Computed values

Ru(CO)₃ + N₂O → RuO(CO)₃ + N₂ (O transfer, gas phase) / ωB97X-D3(BJ) / Hirshfeld charge on the Ru in the first reactant 0.20 e / N-O distance (reacting bond in the second reactant) 1.18 Å / N-O Mayer bond order (reacting bond in the second reactant) 1.74 / Hirshfeld charge on the N at the reaction site in the second reactant 0.22 e
homogeneous gas reaction in which Ru(C₆H₆) oxidatively adds HBr to afford RuH(C₆H₆)Br / ωB97X-V / Hirshfeld charge on the Ru in the first reactant 0.20 e